Computed values

HfTiZr2S8 [C222], +1.5% biaxial strain in the (100) plane by PET-OMat-S (machine-learned potential) -> volume per atom 23.8 A^3/atom
LuSc3Ga2Al2O12 [R3], -1.2% uniaxial strain along [0001] by r²SCANh (remark: doubtful: it includes the strain energy of another functional's geometry) -> strain-induced change in total energy -1.960 meV/atom
Hf4WC5 [R-3m] by MACE-MPA-0 (machine-learned potential) -> lowest optical phonon frequency at Γ (imaginary shown as negative) 73.09 1/cm
InSn3 [Fm-3m], +1.6% uniaxial strain along [111] by r2SCAN meta-GGA -> volume per atom 27.1 A^3/atom
rhombohedral Bi2Se3 [R-3m], +2% biaxial strain in the (0001) plane by DFT-LDA -> lowest optical phonon frequency at Γ (imaginary shown as negative) 45.33 1/cm
Mo4S4Se3Te [P3m1] by PET-OMAD-S+D3(BJ) (machine-learned potential) (remark: without LO-TO splitting) -> highest Γ-point phonon frequency 436 1/cm
rock salt silicon carbide [Fm-3m] by DFT-LDA -> D(E) averaged from about 0.2 eV below to about 0.2 eV above EF 0.141 states/eV per atom
ordered Cd0.8Zn0.2Se [I-4m2] by HSEsol -> calculated band gap 1.47 eV